Pt2HfCa (010) surface [#38], 6.8 Å film by DFT (LDA) -> average DOS within approximately ±0.2 eV of the Fermi level 0.718 states/eV per atom
MoSe2 [#194], Fe at the Mo position (Fe_Mo), under -3% of biaxial strain in the (0001) plane, 1 in 8 by PBE+D3(BJ) -> lattice parameter along the a axis 3.180 angstrom, unit-cell parameter c 12.84 angstrom, mean dopant-site bond length (CN = 6) 2.445 angstrom, lattice volume change on a per-atom basis -0.297 %
Fe3Al [Fm-3m], (110) surface, 8.0 Å film by DFT-PBEsol -> average nearest-neighbour interatomic distance 2.411 angstrom, slab thickness d between the centres of the outermost atoms 6.474 angstrom, minimum distance between any two atoms 2.358 angstrom
Al2GaAs3 (11-20) surface [#156], 8.0 Å film by r2SCAN+D4 -> VBM depth below vacuum 5.51 eV
Ta5MoC6 [C2/m] by PET-OMat-S (machine-learned potential) (remark: without LO-TO splitting) -> highest-frequency Γ mode without LO–TO splitting 673 cm-1
RuWO4 (100) surface [#65], 13.5 Å film by DFT-PBEsol -> average DOS within approximately ±0.2 eV of the Fermi level 0.534 states/eV per atom
AlGaHgO4 [#160] by MACE-MPA-0 (machine-learned potential) -> bulk modulus 154 GPa
Sn2K2O3 [#199], neutral native K interstitial (K_i), 28-atom cell by DFT-PBEsol (remark: doubtful) -> total magnetization of the cell 0.188 Bohr magnetons, highest spin magnetic moment among all atomic sites 0.010 Bohr magnetons
ordered Mg0.375Cd0.125Zn0.5O [#6], neutral Mg vacancy (V_Mg) (site 3 of 3), 32-atom cell by DFT-r2SCAN -> total magnetization of the cell 2 Bohr magnetons, highest spin magnetic moment among all atomic sites 0.372 Bohr magnetons
Al2InSb3 [#8], neutral Al-on-In antisite (Al_In), 30-atom cell, from the pure elements by DFT-PBEsol -> energy of formation -0.05 eV
TlAgI2 [#140] by HSEsol -> calculated band gap 1.83 eV
GaAlInScO6 [#146] by vdW-DF-cx -> volume 10.8 Å3/atom